Formula & Symmetry & Method & Remark & Formation energy referenced to the R3m phases of CsGeCl3 and CsGeBr3 [meV per atom] \\
\hline
CsGeBrCl2 & Cm & SCAN & doubtful: it includes the strain energy of another functional's geometry & 2.241 \\